Calculated properties

At the GFN1-xTB (tight binding) level, GeSi7 [R3] shows a D(E) averaged from about 0.2 eV below to about 0.2 eV above E_F of 0.119 states/eV per atom. At the DFT-r2SCAN level, PbTe3 [P4/mmm, no. 123] (remark: doubtful: the k-mesh, or the interpolation on it, may be too coarse) shows a D(E) averaged from about 0.2 eV below to about 0.2 eV above E_F of 0.401 states/eV per atom and a mean Fermi speed of 11.33 10⁵ m/s. At the DFT-HSE06 level, ordered VW0.5Mo0.5 [Fm-3m, no. 225] (same cell size and shape as Ta2WMo) shows a D(E) averaged from about 0.2 eV below to about 0.2 eV above E_F of 0.928 states/eV per atom and a mean Fermi speed of 5.282 10⁵ m/s. At the DFT (LDA) level, ordered CdSe0.25Te0.75 [Cmmm, no. 65] shows a D(E) averaged from about 0.2 eV below to about 0.2 eV above E_F of 0.458 states/eV per atom. According to WC, Ba3GaO [Pm-3m] has a D(E) averaged from about 0.2 eV below to about 0.2 eV above E_F of 0.972 states/eV per atom. At the MS-PBEl level, V2TiSiC4 [P3m1, no. 156] shows a D(E) averaged from about 0.2 eV below to about 0.2 eV above E_F of 0.446 states/eV per atom. At the DFT-HSE06 level, InAl3N3Sb [Pm, no. 6] shows a D(E) averaged from about 0.2 eV below to about 0.2 eV above E_F of 0.119 states/eV per atom. According to SCAN+rVV10, Zr3Ga [Pmmn, no. 59] has a D(E) averaged from about 0.2 eV below to about 0.2 eV above E_F of 0.880 states/eV per atom.